Relaxed structures from a DFT study of Na on Y's site in YAl3N4 (Cm)

They can include metastable forms and reference structures, such as a clean host or a free molecule. Learned potentials proposed many of the starting structures, and made any amorphous part.

A periodic cell (Al27N36NaY8, charge -2), relaxed in r2SCAN with forces of up to 0.11 eV/Å left:
72
Lattice="0 -9.8123 0 9.1326 0 5.0285 -8.6343 -4.9061 5.0669" pbc="T T T"
N 0.138 -4.905 1.299
N 0.153 -8.176 1.352
N 0.154 -1.633 1.352
Al 1.818 -8.213 2.055
Al 1.831 -4.904 2.058
Al 1.82 -1.593 2.056
Al -1.301 -8.204 2.419
Al -1.317 -4.908 2.438
Al -1.302 -1.611 2.419
N 4.723 -8.171 3.43
N -1.216 -6.543 3.436
N 4.713 -4.909 3.429
N -1.214 -3.272 3.435
N 4.725 -1.648 3.431
N -1.216 -9.814 3.466
N 1.28 -4.902 3.942
N 1.291 -11.438 3.974
N -4.637 -9.809 3.963
N 1.293 -8.179 3.972
N -4.643 -6.532 3.969
N -4.64 -3.274 3.968
Al -5.521 -11.452 4.475
Al 0.401 -9.809 4.475
Al -5.523 -8.169 4.477
Al 6.359 -8.206 4.457
Al 0.395 -6.546 4.465
Al -5.601 -4.903 4.495
Al 6.338 -4.904 4.456
Al 0.395 -3.259 4.465
Al 6.362 -1.599 4.459
Y 3.229 -8.176 5.029
Y -2.708 -6.54 5.043
Y 3.211 -4.905 5.035
Y -2.705 -3.274 5.044
Y 3.229 -1.635 5.03
Y -2.714 -9.812 5.053
Y -8.618 -8.106 5.058
N -2.567 -11.449 6.398
N 3.364 -9.811 6.38
N -2.568 -8.176 6.398
N 3.363 -6.544 6.377
N -2.544 -4.907 6.379
N 3.365 -3.268 6.377
N -5.811 -11.445 6.516
N 0.101 -9.809 6.521
N -5.811 -8.176 6.517
N 6.019 -8.177 6.51
N 0.103 -6.545 6.503
N 6.025 -4.906 6.499
N 0.105 -3.263 6.505
N 6.02 -1.631 6.51
N -5.765 -4.904 6.557
Al -0.86 -11.451 7.143
Al 5.069 -9.81 7.124
Al -0.861 -8.17 7.141
Al 5.063 -6.543 7.13
Al 5.065 -3.267 7.128
Al -0.845 -4.906 7.191
Al -4.05 -11.454 7.511
Al 1.88 -9.814 7.497
Al -4.051 -8.175 7.51
Al 1.875 -6.515 7.516
Al -4.006 -4.91 7.52
Al 1.874 -3.303 7.512
N 1.994 -4.908 8.449
N 2.021 -11.451 8.457
N 2.019 -8.18 8.459
N -1.432 -11.445 9.005
N -1.432 -8.174 9.005
N -1.477 -4.903 8.975
Y 0.515 -11.519 10.081
Na 0.471 -4.904 10.051

A periodic cell (Al27N36NaY8), relaxed in r2SCAN with forces of up to 0.45 eV/Å left:
72
Lattice="0 -9.8123 0 9.1326 0 5.0285 -8.6343 -4.9061 5.0669" pbc="T T T"
Y 0.045 -6.851 0.165
Y 0.046 -2.952 0.16
N 0.142 -4.902 1.123
N 0.162 -0.818 1.447
N 0.164 -8.994 1.45
Al 1.795 -4.904 2.018
Al 1.918 -8.373 2.132
Al 1.917 -1.439 2.13
Al -1.303 -4.904 2.299
Al -1.373 -11.265 2.471
Al -1.372 -8.359 2.469
N -1.085 -6.606 3.215
N -1.087 -3.204 3.22
N 4.748 -4.907 3.387
N 4.694 -8.173 3.462
N 4.692 -1.641 3.461
N -1.335 -9.812 3.663
N 1.303 -4.906 3.891
N -4.594 -13.055 3.972
N 1.296 -11.404 3.968
N -4.708 -9.811 4.031
N 1.297 -8.22 3.97
N -4.592 -6.567 3.972
Al 6.327 -8.207 4.448
Al 0.454 -6.561 4.406
Al 0.452 -3.251 4.407
Al 6.323 -1.605 4.448
Al -5.564 -11.477 4.488
Al -5.564 -8.145 4.488
Al -5.511 -4.906 4.492
Al 6.406 -4.905 4.459
Al 0.359 -9.812 4.568
Y -2.6 -6.587 4.935
Y -2.603 -3.228 4.938
Y 3.245 -4.907 5.021
Y 3.211 -11.407 5.08
Y 3.212 -8.218 5.08
Y -2.835 -9.814 5.229
N -2.55 -4.909 6.224
N -2.566 -11.536 6.448
N -2.567 -8.093 6.446
N 3.368 -6.556 6.366
N 0.105 -6.538 6.449
N 3.367 -3.257 6.367
N -5.94 -11.517 6.52
N 6.021 -11.406 6.522
N 3.294 -9.813 6.491
N 6.021 -8.218 6.524
N -5.938 -8.105 6.52
N 6.021 -4.904 6.484
N 0.107 -3.277 6.45
N 0.077 -9.812 6.573
N -5.636 -4.905 6.561
Al 5.064 -6.552 7.12
Al -0.885 -4.907 7.065
Al 5.062 -3.258 7.121
Al -0.839 -11.479 7.187
Al 5.011 -9.811 7.187
Al -0.841 -8.146 7.187
Al -4.068 -11.499 7.532
Al -4.068 -8.126 7.531
Al 1.885 -6.508 7.495
Al -3.89 -4.906 7.52
Al 1.884 -3.307 7.498
Al 1.801 -9.814 7.606
N 2.1 -4.909 8.422
N 1.911 -8.13 8.549
N 1.91 -11.497 8.552
N -1.607 -4.906 8.845
N -1.341 -11.483 9.079
N -1.342 -8.139 9.079
Na 0.361 -4.901 9.595

A periodic cell (Al27N36NaY8, charge +2), relaxed in r2SCAN with forces of up to 0.85 eV/Å left:
72
Lattice="0 -9.8123 0 9.1326 0 5.0285 -8.6343 -4.9061 5.0669" pbc="T T T"
Y 0.041 -6.821 0.179
Y 0.043 -2.987 0.178
N 0.144 -4.904 1.122
N 0.226 -10.477 1.624
N 0.226 -9.151 1.621
Al 1.827 -4.905 2.007
Al 2.153 -8.316 2.124
Al 2.15 -1.495 2.123
Al -1.339 -4.904 2.292
Al -1.491 -11.295 2.533
Al -1.49 -8.327 2.53
N -1.111 -6.602 3.204
N -1.111 -3.207 3.206
N 4.761 -4.905 3.396
N 4.641 -8.172 3.468
N 4.641 -1.638 3.468
N -1.389 -9.81 3.668
N 1.252 -11.382 3.84
N 1.254 -8.238 3.841
N 1.306 -4.906 3.861
N -4.718 -9.811 3.999
N -4.593 -6.567 3.955
N -4.595 -3.243 3.955
Al 6.301 -8.195 4.448
Al 0.434 -6.541 4.371
Al 0.433 -3.271 4.371
Al 6.3 -1.614 4.45
Al -5.56 -11.475 4.456
Al -5.56 -8.148 4.456
Al -5.492 -4.907 4.457
Al 6.407 -4.904 4.463
Al 0.318 -9.811 4.552
Y -2.616 -6.577 4.957
Y 3.246 -4.909 5.023
Y -2.618 -3.236 4.959
Y 3.142 -11.42 5.092
Y 3.146 -8.21 5.091
Y -2.883 -9.815 5.26
N -2.52 -4.908 6.242
N 3.354 -6.558 6.373
N 0.125 -6.545 6.421
N 0.129 -3.268 6.421
N 3.354 -3.26 6.375
N -5.899 -11.498 6.498
N -2.546 -11.538 6.457
N 6.017 -11.405 6.505
N 0.099 -9.812 6.542
N 3.281 -9.815 6.471
N 6.015 -8.219 6.506
N -5.899 -8.124 6.498
N -2.548 -8.089 6.457
N -5.57 -4.906 6.515
N 6.012 -4.905 6.471
Al 5.053 -6.544 7.114
Al -0.854 -4.906 7.056
Al 5.053 -3.268 7.114
Al -0.82 -11.478 7.18
Al 4.991 -9.812 7.172
Al -0.822 -8.147 7.18
Al 1.871 -6.506 7.502
Al -3.84 -4.905 7.536
Al 1.872 -3.309 7.504
Al -4.023 -11.482 7.553
Al 1.8 -9.814 7.609
Al -4.024 -8.141 7.554
N 2.062 -4.908 8.461
N 1.89 -11.496 8.563
N 1.89 -8.132 8.562
N -1.617 -4.904 8.855
N -1.334 -11.488 9.083
N -1.334 -8.132 9.084
Na 0.335 -4.904 9.643

A periodic cell (Al27N36NaY8, charge +4), relaxed in r2SCAN:
72
Lattice="0 -9.8123 0 9.1326 0 5.0285 -8.6343 -4.9061 5.0669" pbc="T T T"
Y 0.092 -2.656 0.08
Y 0.054 -6.469 0.204
N -0.746 -9.958 0.695
N -0.188 -8.789 1.093
N 0.049 -4.534 1.189
Al 1.802 -8.381 1.933
Al 1.765 -4.878 1.96
Al 2.545 -1.65 2.301
Al -1.352 -4.816 2.399
Al -1.467 -8.268 2.543
Al -1.719 -11.421 2.679
N -1.134 -6.558 3.247
N 4.984 -4.932 3.496
N -1.286 -3.222 3.479
N 4.637 -1.66 3.508
N -1.337 -9.854 3.559
N 4.986 -8.31 3.649
N 1.246 -8.28 3.733
N 1.315 -1.636 3.733
N 1.281 -4.926 3.814
N -4.644 -6.57 4.02
N -4.769 -3.318 3.991
N -4.753 -9.906 4.063
N 7.178 -6.61 4.119
Al 0.478 -6.62 4.238
Al 0.448 -3.267 4.281
Al 0.376 -9.839 4.388
Al -5.721 -11.525 4.461
Al -5.537 -8.214 4.515
Al -5.63 -4.982 4.505
Al 6.497 -4.794 4.666
Al 6.232 -1.758 4.697
Y 3.16 -8.229 4.949
Al 6.324 -8.165 4.947
Y 3.264 -4.979 4.895
N 7.318 -9.902 4.971
Y -2.641 -6.58 4.989
Y -2.833 -13.151 5.144
Y 3.087 -11.472 5.204
Y -2.836 -9.897 5.244
N -6.455 -11.564 6.257
N 0.263 -6.665 6.289
N 3.382 -6.59 6.305
N 3.422 -3.406 6.315
N 0.339 -3.325 6.339
N -2.261 -11.577 6.443
N 0.205 -9.794 6.429
N 3.304 -9.766 6.426
N -2.468 -8.153 6.406
N -2.311 -4.988 6.504
Al -0.49 -4.998 6.497
N -5.702 -8.224 6.551
N -5.611 -4.919 6.553
N 6.035 -4.909 6.587
N 5.871 -1.705 6.635
N 5.933 -8.207 6.776
Al -0.49 -11.481 6.983
Al -0.753 -8.174 7.121
Al 5.002 -6.532 7.193
Al 5.007 -3.371 7.203
Al 4.92 -9.821 7.269
Al 1.835 -9.785 7.547
Al 1.942 -6.572 7.466
Al 2.059 -3.418 7.494
Al -3.863 -8.245 7.591
Al -3.822 -4.91 7.609
Al -3.05 -11.538 8.06
N 1.771 -11.536 8.38
N 1.906 -5.016 8.511
N 1.923 -8.169 8.561
Na 0.029 -13.629 8.817
N -1.31 -8.057 9.092

A periodic cell (Al27N36NaY8, charge -1, atomic moments summing to 0.8 μB), relaxed in r2SCAN with forces of up to 0.14 eV/Å left:
72
Lattice="0 -9.8123 0 9.1326 0 5.0285 -8.6343 -4.9061 5.0669" pbc="T T T"
Y 0.031 -3.147 0.019
N 0.141 -4.905 1.256
N 0.157 -8.307 1.392
N 0.157 -1.508 1.388
Al 1.864 -8.243 2.094
Al 1.829 -4.904 2.054
Al 1.865 -1.563 2.094
Al -1.347 -11.389 2.44
Al -1.347 -8.239 2.442
Al -1.32 -4.907 2.4
N 4.717 -8.172 3.434
N -1.18 -6.552 3.379
N 4.727 -4.909 3.42
N -1.18 -3.263 3.381
N 4.718 -1.648 3.435
N -1.241 -9.815 3.508
N 1.287 -4.903 3.929
N 1.301 -11.43 3.98
N -4.656 -9.809 3.979
N 1.301 -8.189 3.979
N -4.628 -6.541 3.973
N -4.629 -3.266 3.972
Al 6.35 -8.209 4.449
Al 6.351 -1.6 4.45
Al -5.53 -11.456 4.478
Al 0.394 -9.81 4.502
Al -5.53 -8.164 4.479
Al 0.415 -6.549 4.457
Al -5.575 -4.904 4.492
Al 6.357 -4.903 4.455
Al 0.415 -3.258 4.458
Y 3.232 -11.439 5.049
Y 3.232 -8.185 5.049
Y -2.675 -6.548 5.017
Y 3.221 -4.906 5.031
Y -2.676 -3.269 5.018
Y -8.605 -11.567 5.08
Y -2.742 -9.814 5.093
N -2.548 -4.909 6.347
N -2.568 -11.472 6.411
N 3.344 -9.812 6.41
N -2.568 -8.157 6.412
N 3.36 -6.543 6.38
N 3.36 -3.269 6.38
N -5.843 -11.458 6.519
N 0.093 -9.811 6.527
N -5.843 -8.163 6.52
N 6.017 -8.185 6.513
N 0.1 -6.544 6.487
N 6.024 -4.905 6.494
N 0.101 -3.267 6.488
N 6.017 -1.623 6.513
N -5.745 -4.903 6.561
Al -0.855 -11.458 7.15
Al 5.049 -9.81 7.138
Al 5.059 -6.542 7.127
Al 5.059 -3.267 7.127
Al -0.855 -8.166 7.151
Al -0.854 -4.906 7.162
Al -4.056 -11.463 7.516
Al 1.857 -9.814 7.517
Al -4.056 -8.167 7.516
Al 1.869 -6.51 7.506
Al -3.984 -4.91 7.519
Al 1.87 -3.309 7.505
N 2.015 -4.909 8.45
N 1.989 -11.459 8.474
N 1.987 -8.169 8.477
N -1.497 -4.904 8.948
N -1.403 -11.452 9.021
N -1.401 -8.167 9.023
Na 0.446 -4.904 9.953

A periodic cell (Al27N36NaY8, charge +1, atomic moments summing to 0.7 μB), relaxed in r2SCAN with forces of up to 0.21 eV/Å left:
72
Lattice="0 -9.8123 0 9.1326 0 5.0285 -8.6343 -4.9061 5.0669" pbc="T T T"
Y 0.043 -6.829 0.175
Y 0.044 -2.97 0.167
N 0.144 -4.899 1.115
N 0.185 -9.096 1.527
N 0.184 -0.717 1.524
Al 1.809 -4.903 2.012
Al 2.022 -8.347 2.128
Al 2.021 -1.463 2.128
Al -1.319 -4.902 2.29
Al -1.438 -11.276 2.493
Al -1.437 -8.348 2.491
N -1.093 -6.609 3.194
N -1.096 -3.2 3.2
N 4.754 -4.905 3.385
N 4.67 -8.172 3.459
N 4.67 -1.639 3.458
N -1.36 -9.811 3.663
N 1.283 -11.399 3.914
N 1.285 -8.224 3.914
N 1.303 -4.905 3.873
N -4.714 -9.811 4.016
N -4.592 -6.567 3.959
N -4.597 -3.244 3.959
Al 6.312 -8.202 4.438
Al 0.448 -6.554 4.382
Al 0.446 -3.257 4.384
Al 6.311 -1.608 4.439
Al -5.565 -11.478 4.471
Al -5.563 -8.146 4.471
Al -5.501 -4.907 4.474
Al 6.409 -4.905 4.454
Al 0.348 -9.812 4.553
Y -2.602 -6.579 4.938
Y -2.607 -3.237 4.942
Y 3.243 -4.907 5.017
Y 3.186 -11.408 5.084
Y 3.187 -8.218 5.084
Y -2.856 -9.813 5.241
N -2.542 -4.909 6.226
N -2.559 -11.539 6.448
N -2.561 -8.088 6.446
N 3.36 -6.553 6.366
N 0.113 -6.54 6.431
N 0.114 -3.273 6.432
N 3.359 -3.261 6.368
N -5.93 -11.513 6.507
N 6.016 -11.406 6.507
N 3.286 -9.813 6.486
N 6.016 -8.218 6.508
N -5.927 -8.107 6.508
N -5.611 -4.905 6.536
N 6.018 -4.904 6.472
N 0.084 -9.812 6.555
Al 5.057 -6.546 7.113
Al -0.875 -4.907 7.05
Al 5.056 -3.265 7.114
Al -0.832 -11.479 7.178
Al 4.999 -9.811 7.18
Al -0.833 -8.146 7.177
Al -4.05 -11.491 7.536
Al -4.051 -8.131 7.535
Al 1.876 -6.507 7.492
Al -3.872 -4.905 7.521
Al 1.875 -3.308 7.494
Al 1.796 -9.813 7.605
N 2.083 -4.909 8.437
N 1.896 -11.498 8.556
N 1.899 -8.129 8.554
N -1.611 -4.905 8.841
N -1.335 -11.487 9.077
N -1.336 -8.134 9.076
Na 0.345 -4.892 9.601

A periodic cell (Al27N36NaY8, charge +3, atomic moments summing to 0.7 μB), relaxed in r2SCAN with forces of up to 0.26 eV/Å left:
72
Lattice="0 -9.8123 0 9.1326 0 5.0285 -8.6343 -4.9061 5.0669" pbc="T T T"
Y 0.24 -3.108 0.195
N 0.152 -4.984 1.229
N 0.188 -8.532 1.397
N 1.046 -9.661 1.53
N 0.537 -1.14 1.489
Al 1.816 -4.988 2.07
Al 1.788 -7.997 2.301
Al -1.302 -4.938 2.385
Al 2.191 -1.832 2.389
Al -1.236 -11.344 2.533
Al -1.384 -8.252 2.517
N 4.065 -1.482 2.873
N -1.077 -3.234 3.29
N -1.196 -6.581 3.393
N 4.755 -4.865 3.423
N -1.175 -9.811 3.545
N 4.717 -8.155 3.474
N 6.901 -0.073 3.837
N -4.64 -6.572 3.925
Al -5.511 -4.926 3.857
N 1.291 -4.944 3.94
N -4.598 -3.301 3.912
N -4.592 -9.844 4
N 1.347 -11.487 4.099
N 1.274 -8.169 4.059
N 7.35 -3.238 4.066
Al -5.507 -11.485 4.444
Al -5.525 -8.223 4.417
Al 6.316 -8.134 4.532
Al 0.379 -6.54 4.518
Al 6.396 -4.899 4.485
Al 0.448 -3.295 4.49
Al 0.433 -9.841 4.593
Al 6.644 -1.672 4.722
Y 3.238 -4.923 5.04
Y -2.632 -3.233 4.968
Y -8.578 -11.638 5.075
Y 3.228 -8.19 5.099
Y -2.73 -6.536 5.067
Y 3.351 -1.602 5.052
Y -2.679 -9.782 5.155
N -2.442 -4.852 6.292
N -2.564 -11.482 6.407
N 3.373 -9.83 6.443
N -5.919 -8.312 6.443
N 3.395 -6.546 6.411
N 3.423 -3.256 6.368
N -5.843 -11.529 6.546
N 6.066 -8.21 6.521
N -2.542 -8.116 6.494
N 0.107 -6.562 6.495
N 6.056 -4.919 6.494
N 0.11 -3.265 6.479
N 6.124 -1.614 6.543
N 0.09 -9.816 6.561
Al 5.122 -6.578 7.088
Al -0.761 -4.914 7.059
Al 5.137 -3.274 7.082
Al -0.853 -11.466 7.156
Al 5.072 -9.809 7.178
Al -0.82 -8.159 7.206
Al -4.118 -8.194 7.419
Al 1.852 -3.245 7.418
Al -4.016 -11.458 7.533
Al 1.844 -9.836 7.531
Al 1.831 -6.568 7.453
Al -3.405 -4.91 7.819
N 1.915 -4.899 8.305
N 1.995 -11.475 8.488
N 1.952 -8.188 8.494
N -1.38 -11.475 9.042
Na 0.315 -4.909 9.731

A periodic cell (Al27N36NaY8, charge +3, atomic moments summing to 0.7 μB), relaxed in r2SCAN with forces of up to 0.26 eV/Å left:
72
Lattice="0 -9.8123 0 9.1326 0 5.0285 -8.6343 -4.9061 5.0669" pbc="T T T"
Y 0.063 -2.647 0.069
Y 0.046 -6.501 0.221
N -0.819 -10.072 0.839
N -0.192 -8.797 1.173
N 2.176 -6.671 1.208
N 0.061 -4.546 1.154
Al 1.729 -8.41 1.942
Al 1.758 -4.886 1.955
Al 2.544 -1.651 2.317
Al -1.333 -4.778 2.374
Al -1.652 -11.275 2.537
Al -1.445 -8.26 2.537
N -1.128 -6.52 3.24
N -1.229 -3.121 3.366
N 4.972 -4.955 3.49
N 4.634 -1.661 3.472
N -1.349 -9.805 3.623
N 4.994 -8.336 3.635
N 1.245 -8.261 3.78
N 1.279 -4.905 3.815
N 1.343 -1.606 3.776
N -4.637 -6.579 4.011
N -4.729 -3.311 4.005
N 7.302 -3.171 4.022
N -4.773 -9.903 4.062
N 7.198 -6.634 4.067
Al 0.469 -6.596 4.256
Al 0.452 -3.236 4.275
Al 0.362 -9.821 4.445
Al -5.719 -11.538 4.476
Al -5.547 -8.211 4.515
Al -5.602 -4.975 4.505
Al 6.492 -4.809 4.648
Al 6.226 -1.735 4.673
N 7.311 -9.964 4.885
Al 6.365 -8.258 4.913
Y 3.181 -8.224 4.934
Y 3.257 -4.969 4.894
Y -2.634 -6.603 4.968
Y -2.745 -3.324 5.054
Y 3.141 -11.451 5.207
Y -2.858 -9.911 5.253
N 0.238 -6.648 6.32
N 3.384 -6.586 6.291
N 3.417 -3.397 6.316
N -2.28 -11.599 6.439
N 3.28 -9.743 6.435
N -2.478 -8.165 6.408
N -2.349 -4.983 6.439
N 0.306 -3.331 6.359
N 0.181 -9.806 6.48
N 5.83 -11.495 6.625
N -5.709 -8.227 6.558
Al -0.535 -4.991 6.57
N -5.642 -4.928 6.553
N 6.038 -4.901 6.572
N 5.941 -8.2 6.752
Al -0.53 -11.499 7.074
Al -0.77 -8.186 7.135
Al 5.014 -6.538 7.174
Al 5.013 -3.348 7.198
Al 4.911 -9.807 7.263
Al 1.947 -6.575 7.459
Al 2.029 -3.413 7.462
Al 1.821 -9.788 7.564
Al -3.872 -8.254 7.583
Al -3.842 -4.902 7.559
Al -3.065 -11.569 8.053
N 1.776 -11.549 8.394
N 1.975 -5.017 8.476
N 1.921 -8.159 8.564
Na 0.193 -13.717 8.993

A periodic cell (Al27N36NaY8, charge +3, net moment 1 μB), relaxed in HSE06 with forces of up to 0.37 eV/Å left:
72
Lattice="0 -9.8123 0 9.1326 0 5.0285 -8.6343 -4.9061 5.0669" pbc="T T T"
Y 0.246 -3.104 0.207
N 0.155 -4.98 1.23
N 0.183 -8.534 1.391
N 1.026 -9.658 1.534
N 0.535 -1.129 1.484
Al 1.821 -4.989 2.072
Al 1.774 -7.987 2.302
Al -1.298 -4.94 2.388
Al 2.186 -1.83 2.395
Al -1.235 -11.351 2.537
Al -1.383 -8.255 2.522
N 4.059 -1.49 2.882
N -1.088 -3.237 3.303
N -1.198 -6.582 3.4
N 4.758 -4.867 3.428
N -1.182 -9.818 3.549
N 4.72 -8.161 3.477
Al -5.505 -4.922 3.835
N 6.889 -0.076 3.829
N -4.633 -6.565 3.927
N 1.295 -4.941 3.942
N -4.588 -3.3 3.907
N -4.591 -9.841 4.002
N 1.342 -11.484 4.103
N 1.276 -8.164 4.06
N 7.362 -3.231 4.079
Al -5.507 -11.486 4.435
Al -5.524 -8.217 4.413
Al 6.315 -8.134 4.534
Al 0.378 -6.536 4.52
Al 6.4 -4.895 4.488
Al 0.446 -3.294 4.491
Al 0.428 -9.836 4.596
Al 6.635 -1.671 4.72
Y 3.243 -4.922 5.039
Y -2.634 -3.239 4.967
Y 3.342 -1.603 5.049
Y -8.573 -11.635 5.082
Y 3.232 -8.19 5.093
Y -2.726 -6.536 5.058
Y -2.682 -9.785 5.157
N -2.448 -4.858 6.288
N -2.567 -11.486 6.403
N 3.375 -9.826 6.439
N -5.922 -8.306 6.446
N 3.4 -6.548 6.405
N 3.43 -3.258 6.361
N -5.843 -11.533 6.547
N 6.069 -8.211 6.523
N -2.543 -8.115 6.484
N 0.106 -6.563 6.497
N 6.06 -4.922 6.495
N 0.108 -3.264 6.481
N 6.125 -1.613 6.537
N 0.086 -9.814 6.564
Al -0.763 -4.913 7.048
Al 5.126 -6.581 7.089
Al 5.144 -3.276 7.077
Al -0.857 -11.466 7.16
Al 5.072 -9.807 7.179
Al -0.824 -8.156 7.213
Al -4.115 -8.197 7.421
Al 1.857 -3.248 7.413
Al -4.01 -11.462 7.542
Al 1.848 -9.836 7.529
Al 1.836 -6.572 7.451
Al -3.413 -4.917 7.814
N 1.923 -4.901 8.297
N 1.99 -11.477 8.489
N 1.948 -8.191 8.503
N -1.371 -11.475 9.052
Na 0.315 -4.902 9.708

A periodic cell (Al27N36NaY8, charge +2), relaxed in HSE06 with forces of up to 0.19 eV/Å left:
72
Lattice="0 -9.8123 0 9.1326 0 5.0285 -8.6343 -4.9061 5.0669" pbc="T T T"
Y 0.053 -6.808 0.187
Y 0.054 -2.995 0.183
N 0.139 -4.902 1.126
N 0.215 -10.442 1.6
N 0.216 -9.183 1.598
Al 1.824 -4.904 2.012
Al 2.181 -8.301 2.142
Al 2.18 -1.508 2.142
Al -1.339 -4.904 2.3
Al -1.517 -11.302 2.528
Al -1.517 -8.322 2.525
N -1.121 -6.608 3.212
N -1.122 -3.203 3.215
N 4.767 -4.907 3.411
N 4.629 -8.169 3.463
N 4.629 -1.644 3.464
N -1.384 -9.811 3.653
N 1.271 -8.236 3.846
N 1.27 -1.574 3.846
N 1.302 -4.904 3.862
N -4.71 -9.81 4.007
N -4.59 -6.565 3.957
N 7.307 -6.587 4.026
N -4.593 -3.246 3.956
N 7.307 -3.223 4.025
Al 6.293 -8.195 4.44
Al 0.438 -6.551 4.365
Al 0.436 -3.259 4.367
Al 6.293 -1.616 4.44
Al -5.558 -11.475 4.455
Al 0.333 -9.812 4.545
Al -5.56 -8.148 4.455
Al -5.495 -4.907 4.459
Al 6.414 -4.905 4.474
Y -2.617 -6.577 4.96
Y 3.239 -4.908 5.015
Y -2.62 -3.233 4.96
Y 3.153 -11.42 5.099
Y 3.153 -8.207 5.098
Y -2.866 -9.82 5.247
N -2.526 -4.908 6.233
N 0.124 -6.544 6.424
N 3.351 -6.548 6.368
N 0.126 -3.271 6.427
N 3.35 -3.268 6.369
N -5.9 -11.491 6.492
N -2.542 -11.534 6.454
N 6.002 -11.405 6.502
N 0.097 -9.812 6.545
N 3.275 -9.814 6.475
N 6 -8.219 6.504
N -5.899 -8.128 6.493
N -2.544 -8.097 6.45
N -5.571 -4.905 6.525
N 6.016 -4.905 6.478
Al -0.86 -4.907 7.043
Al 5.047 -6.538 7.114
Al 5.047 -3.273 7.114
Al -0.815 -11.484 7.182
Al 4.981 -9.812 7.179
Al -0.818 -8.141 7.181
Al 1.876 -6.505 7.504
Al -3.833 -4.907 7.536
Al 1.876 -3.31 7.506
Al -4.008 -11.474 7.558
Al 1.797 -9.814 7.612
Al -4.008 -8.151 7.559
N 2.062 -4.908 8.467
N 1.887 -11.496 8.571
N 1.886 -8.132 8.569
N -1.635 -4.905 8.845
Na 0.316 -4.899 9.602

A periodic cell (Al27N36NaY8, charge +1, net moment 1 μB), relaxed in HSE06 with forces of up to 0.49 eV/Å left:
72
Lattice="0 -9.8123 0 9.1326 0 5.0285 -8.6343 -4.9061 5.0669" pbc="T T T"
Y 0.049 -6.819 0.174
Y 0.049 -2.979 0.169
N 0.137 -4.899 1.12
N 0.18 -10.519 1.533
N 0.182 -9.105 1.534
Al 1.808 -4.902 2.013
Al 2.027 -8.341 2.131
Al 2.026 -1.467 2.132
Al -1.324 -4.905 2.296
Al -1.446 -11.281 2.49
Al -1.447 -8.346 2.49
N -1.103 -6.612 3.205
N -1.104 -3.201 3.211
N 4.754 -4.908 3.391
N 4.667 -8.175 3.457
N 4.667 -1.642 3.458
N -1.359 -9.813 3.655
N 1.289 -11.398 3.917
N 1.29 -8.222 3.916
N 1.303 -4.903 3.873
N -4.713 -9.81 4.019
N -4.587 -6.564 3.959
N -4.59 -3.243 3.958
Al 6.31 -8.203 4.434
Al 0.446 -6.555 4.381
Al 0.445 -3.253 4.384
Al 6.309 -1.605 4.434
Al -5.565 -11.478 4.468
Al -5.564 -8.142 4.468
Al -5.499 -4.905 4.469
Al 6.411 -4.904 4.457
Al 0.349 -9.81 4.553
Y -2.603 -6.58 4.941
Y -2.605 -3.236 4.943
Y 3.243 -4.906 5.011
Y 3.19 -11.409 5.083
Y 3.19 -8.216 5.083
Y -2.852 -9.814 5.234
N -2.545 -4.909 6.222
N -2.558 -11.536 6.441
N -2.559 -8.092 6.439
N 3.359 -6.551 6.358
N 0.112 -6.54 6.432
N 0.114 -3.272 6.435
N 3.359 -3.263 6.36
N -5.932 -11.51 6.503
N 6.011 -11.404 6.507
N 3.282 -9.813 6.48
N 6.01 -8.218 6.509
N -5.929 -8.108 6.504
N -5.615 -4.904 6.541
N 6.019 -4.904 6.473
N 0.084 -9.811 6.557
Al -0.876 -4.906 7.047
Al 5.056 -6.544 7.111
Al 5.055 -3.266 7.111
Al -0.831 -11.481 7.179
Al 4.994 -9.811 7.181
Al -0.832 -8.143 7.178
Al -4.042 -11.493 7.537
Al -4.042 -8.136 7.536
Al 1.881 -6.508 7.494
Al -3.873 -4.909 7.518
Al 1.881 -3.311 7.495
Al 1.797 -9.815 7.607
N 2.086 -4.911 8.436
N 1.894 -11.501 8.56
N 1.895 -8.13 8.559
N -1.612 -4.904 8.838
N -1.331 -11.488 9.082
N -1.331 -8.131 9.081
Na 0.346 -4.895 9.595
